Simulation summary

β-Si3N4 (0001) facet functionalized with NH2 at 6.0/nm² and NH at 6.0/nm², I atom (bonded to Si) of intact adsorbed SiH2I2, surface coverage 0.67 nm⁻²; r2SCAN+rVV10; d(I–Si) 2.48 Å; vertical distance above the highest heavy atom of the adsorbate-free surface 3.2 Å
sphalerite-type GaN with Li and Nb occupying 8.33% and 8.33% of the cation sublattice, respectively, fully relaxed, single Ga40Li4Nb4N48 SQS; DFT (PBEsol) (remark: not checked against measurements); energy above the wurtzite phase -19.9 meV per formula unit